DFT (r2SCAN) predicts that Ba$_{3}$In$_{2}$Sb$_{4}$ (C2/m) has a mean distance from Sb to its 3 nearest neighbours of 3.099 Å.
HSE06+D3 gives Sb$_{5}$As$_{3}$Se$_{12}$ (Pm) a mean distance from Sb to its 3 nearest neighbours of 2.685 Å and a mean distance from As to its 3 nearest neighbours of 2.505 Å.